First-principles data

S-site C (C(S)) (3-fold site) in chalcostibite CuSbS₂ (Pnma) (12.5% C substitution) was studied in LDA, where its calculated E_LUMO − E_HOMO equals 0.000 eV.

Neutral Mo on the Si site (Mo(Si)) (next to 8 Mo and 2 Si) in Mo₄TaSi₃ (C2/c) (supercell size: 32 atoms) was studied in r2SCAN, where its density of states within about 0.4 eV of the Fermi energy equals 0.622 states/eV per atom.

Within PBEsol, a MoTi(010) slab (Pmmn) (7.9 Å thick film) is found to have a vacuum work function of 3.62 eV.

ordered Mg₀.₇₅Zn₀.₂₅O (Imm2) was studied in HSE06, where its average volume per atom equals 11.1 Å³/atom.